Simulation summary

TiV2Mo5 in I4/mmm / r2SCAN meta-GGA / EFG V_zz (Ti): 0.23 ×10²¹ V/m² / titanium electric field gradient (EFG) asymmetry parameter: 0.00 / magnitude of the Ti quadrupole coupling constant: 1.35 MHz / frequency of the uppermost Ti NQR line: 0.288 MHz / EFG V_zz (V): -0.12 ×10²¹ V/m² / vanadium electric field gradient (EFG) asymmetry parameter: 0.85